r²SCAN run on CaHfGeO₅ (space group C2/c, No. 15) finished: density = 5.81 g/cm3, energy above the lowest-energy combination of other phases = 0 meV/atom, cohesion energy = 6.33 eV per atom
r2SCAN+rVV10 run on CaAg₂SnS₄ (calcium silver tin sulfide) (space group I4̄2m, No. 121), (001) facet finished: ionization potential = 5.94 eV
r²SCAN run on Ca₃(BO₃)As (space group P6₃/mmc, No. 194) finished: total magnetic moment per atom = 0.00 μ_B/atom
r²SCAN run on Mg-Zn-Ga compound Mg₁₄ZnGa (space group P6̄m2, No. 187) finished: K0 = 43 GPa
r²SCAN run on Sc₃Fe₇B₂ (scandium iron boride) (space group R3̄m, No. 166) finished: density = 5.96 g/cm3, energy above the lowest-energy combination of other phases = 49 meV/atom, cohesion energy = 5.02 eV per atom, electronic DOS g(EF) = 0.37 per eV per atom
G₀W₀@r2SCAN (with r2SCAN's spin-orbit coupling added) run on Cd₄ZnTe₅ (cadmium zinc telluride) (space group I4̄, No. 82) finished: calculated Eg^dir (G0W0+SOC) = 1.63 eV, calculated energy of the minimum direct gap above Eg in G₀W₀ with SO coupling = 0.00 eV
r²SCAN run on Sm-Mo-Fe compound SmMoFe₁₁ (space group Imm2, No. 44) finished: K0 = 138 GPa
r²SCAN run on beta-U₂N₃ (remark: with spin-orbit coupling) finished: energy above the lowest-energy combination of other phases = 32 meV/atom
r2SCAN+rVV10 run on RbLiPbO₃ (rubidium lithium lead oxide) (space group P2₁/m, No. 11) finished: calculated energy gap = 1.42 eV
r2SCAN+rVV10 run on CaHgSn₂As₄ (calcium mercury tin arsenide) (space group I4̄, No. 82) finished: calculated energy gap = 0.15 eV
r²SCAN run on PdPt2Zn8 (space group Immm) finished: density = 10.57 g/cm3, energy above the lowest-energy combination of other phases = 27 meV/atom, cohesion energy = 2.89 eV per atom, electronic DOS g(EF) = 0.26 per eV per atom
r2SCAN+rVV10 run on Sr(OH)₂·H₂O (space group Pmc2₁, No. 26), (010) facet finished: surface energy per unit area = 0.34 J m⁻²